Simulation summary

Boltzmann equation in PET-MAD, on a structure that the potential relaxed and DFT didn't run on Ba3Sn2O7 (I4/mmm), temperature: 300 finished: average lattice thermal conductivity at 300 K from the Boltzmann transport equation with a machine-learned potential = 5.48 W m-1 K-1, lattice thermal conductivity along the most conductive direction at 300 K from the Boltzmann transport equation with a machine-learned potential = 6.47 W m-1 K-1, κL along the lowest-κ direction at 300 K (MLIP, BTE) = 3.50 W m-1 K-1, κL,max/κL,min at 300 K (MLIP, BTE) = 1.85, isotropic average of κl at 300 K in the absence of isotopic disorder (MLFF-based Boltzmann transport calculation) = 5.51 W m-1 K-1, average phonon linewidth-to-frequency ratio at 300 K from the Boltzmann transport equation with a machine-learned interatomic potential = 2.25 %
DFT (r2SCAN) run on strontium gallate (Pnma) finished: ρ = 6.28 g/cm3, energy above the convex hull of competing phases = 101 meV atom⁻¹, cohesive energy Ec = 5.05 eV atom⁻¹
r²SCAN+rVV10 run on B3AsSe2 (R3m) finished: formation energy per atom = -0.1 eV atom⁻¹
DFT (r2SCAN) run on La3Ti2Ge4N11 (P4), (111) surface (remark: may be polar) finished: γ_surf = 1.4 J m⁻²